According to DFT (r2SCAN), Al1 Ca2 Pd2 (space group C2/c, monoclinic) has a cell volume per atom of 21.7 Å^3/atom.